Calculated properties

r2SCAN meta-GGA run on Ag16 Ba6 N1 (#229) finished: DOS(EF) = 0.29 per eV per atom
r2SCAN meta-GGA run on Cu4 Pd2 Pt1 (#71) finished: DOS(EF) = 0.36 per eV per atom
r2SCAN+U run on Ni7 O12 Y1 (#204) finished: DOS(EF) = 0.15 per eV per atom
r2SCAN meta-GGA run on Ba1 In6 Ni1 (#123) finished: DOS(EF) = 0.32 per eV per atom
r2SCAN meta-GGA run on NdIr2B2 (Fddd) finished: DOS(EF) = 0.40 per eV per atom
r2SCAN meta-GGA run on Mg1 Ni9 Sb2 (#123) finished: DOS(EF) = 0.47 per eV per atom
r2SCAN meta-GGA run on In1 Pd1 (#198) finished: DOS(EF) = 0.32 per eV per atom
r2SCAN meta-GGA run on As1 Pd1 Te1 (#198) finished: DOS(EF) = 0.50 per eV per atom
r2SCAN meta-GGA run on Pd1 Zn5 Zr6 (#71) finished: DOS(EF) = 0.60 per eV per atom
r2SCAN+rVV10 run on Te2 Zr1 (#186) finished: DOS(EF) = 0.21 per eV per atom
r2SCAN+rVV10 run on Sb3 Sr5 (#193) finished: DOS(EF) = 0.039 per eV per atom
r2SCAN meta-GGA run on Ag4 Ba3 Cu2 (#12) finished: DOS(EF) = 0.37 per eV per atom
r2SCAN meta-GGA run on As1 O1 S1 Sc3 (#11) finished: DOS(EF) = 0.42 per eV per atom
r2SCAN meta-GGA run on Pd5 Ti1 Zn4 (#123) finished: DOS(EF) = 0.37 per eV per atom
r2SCAN meta-GGA run on Cu2 Pt2 Ti1 (#12) finished: DOS(EF) = 0.45 per eV per atom
r2SCAN meta-GGA run on Ge2 Hf1 Pt7 (#139) finished: DOS(EF) = 0.25 per eV per atom
r2SCAN meta-GGA run on Al2 Ca3 Cu6 (#229) finished: DOS(EF) = 0.56 per eV per atom
r2SCAN meta-GGA run on C1 Co1 Y1 (#131) finished: DOS(EF) = 0.24 per eV per atom
r2SCAN meta-GGA run on Cu1 Fe4 Pt15 (#123) finished: DOS(EF) = 0.78 per eV per atom
r2SCAN meta-GGA run on Ir3 Mn1 V2 (#65) finished: DOS(EF) = 0.58 per eV per atom
r2SCAN meta-GGA run on CaRh4Sb12 (Im-3) finished: DOS(EF) = 0.34 per eV per atom
r2SCAN meta-GGA run on BiCu6S6 (Cm) finished: DOS(EF) = 0.59 per eV per atom
r2SCAN meta-GGA run on Li1 Nb2 O5 (#63) finished: DOS(EF) = 0.14 per eV per atom
r2SCAN meta-GGA run on Au6 Ba2 Bi1 Zn1 (#12) finished: DOS(EF) = 0.32 per eV per atom